Q: What does GGA-PBEsol give for erbium on the tin site in stannite Cu2CdSnS4 in I-42m, #121 (site fraction 1/4) (remark: doubtful)?
A: The net spin magnetic moment per cell is 2.942 μ_B and the largest local spin magnetic moment μ_spin is 2.680 μ_B.

Task: estimate the optB86b-vdW result for Ag substituting for W in wolframite-type MgWO4 in P2/c (1 in 4).
Answer: net spin magnetic moment per cell 0.999 μ_B and largest local spin magnetic moment μ_spin 0.318 μ_B

Q: What does HSEsol give for Fe substituting for Mn in Zr2TiMnS6 in R3 (1 in 4) (remark: doubtful)?
A: The net spin magnetic moment per cell is 17.23 μ_B and the largest local spin magnetic moment μ_spin is 4.281 μ_B.

Task: estimate the r2SCAN+D3(BJ)-ATM result for a neutral Al vacancy (site 2 of 3) in InGaAl3N5 in Imm2 (50-atom cell).
Answer: net spin magnetic moment per cell 3 μ_B and largest local spin magnetic moment μ_spin 0.540 μ_B

Task: estimate the GGA-PBEsol result for Cl substituting for O (ClO) (4-fold site) in BaCaRu2O8 in P-1, triclinic (1/24 substitution).
Answer: net spin magnetic moment per cell 11 μ_B and largest local spin magnetic moment μ_spin 0.856 μ_B

Task: estimate the r²SCAN result for Sn substituting for Ta (SnTa) in monoclinic lanthanum tantalate (25% Sn doping).
Answer: net spin magnetic moment per cell 1 μ_B and largest local spin magnetic moment μ_spin 0.188 μ_B

Task: estimate the r²SCAN result for Si substituting for As (site 1 of 2) in Zn2Sn2NAs3 in C2 (1 in 12).
Answer: net spin magnetic moment per cell 0.993 μ_B and largest local spin magnetic moment μ_spin 0.239 μ_B

Q: What does GGA-PBEsol give for Cu substituting for Pd (CuPd) (site 1 of 2) in palladium trifluoride (PdF3) in P321, trigonal (1/9 substitution) (remark: doubtful: two programs disagree under PBEsol)?
A: The net spin magnetic moment per cell is 1.793 μ_B and the largest local spin magnetic moment μ_spin is 0.513 μ_B.

Task: estimate the DFT-LDA result for Pb substituting for Ga (site 2 of 2) in hexagonal Ga2S3 in P61 (1 in 12) (remark: doubtful).
Answer: net spin magnetic moment per cell 0.232 μ_B and largest local spin magnetic moment μ_spin 0.082 μ_B

Task: estimate the DFT-LDA result for a neutral vacancy on the Br sublattice (VBr) in RbGeSbBr6 in P312, trigonal (27-atom host supercell).
Answer: net spin magnetic moment per cell 1 μ_B and largest local spin magnetic moment μ_spin 0.249 μ_B

Task: estimate the DFT-LDA result for S substituting for I (SI) in RbKBrI in P4/mmm, tetragonal (1/8 substitution).
Answer: net spin magnetic moment per cell 1 μ_B and largest local spin magnetic moment μ_spin 0.824 μ_B

Task: estimate the r²SCAN result for Rb substituting for Sr in Sr2CoTaO6 in Fm-3m (1 in 8) (remark: doubtful: two programs disagree under PBEsol).
Answer: net spin magnetic moment per cell 17 μ_B

Task: estimate the EV93 result for Pd substituting for Fe in LiLa2FeO6 in R-3 (1 in 4) (remark: not the ground state).
Answer: net spin magnetic moment per cell 10 μ_B and largest local spin magnetic moment μ_spin 2.379 μ_B

Q: What does BEEF-vdW give for Pt substituting for Ni (PtNi) (next to 12 Ni) in Ni7Zn in Fm-3m, cubic (1/28 substitution) (remark: doubtful)?
A: The net spin magnetic moment per cell is 13.26 μ_B.

Task: estimate the HSE result for Y substituting for Cd (YCd) in chalcopyrite cadmium silicon arsenide (1/8 substitution) (remark: doubtful).
Answer: net spin magnetic moment per cell 0.498 μ_B and largest local spin magnetic moment μ_spin 0.054 μ_B

Task: estimate the GGA-PBEsol result for a neutral P antisite on the Li site (PLi) in lithium cobalt phosphate (LiCoPO4) in C2/c, monoclinic (42-atom host supercell).
Answer: net spin magnetic moment per cell 16 μ_B and largest local spin magnetic moment μ_spin 2.497 μ_B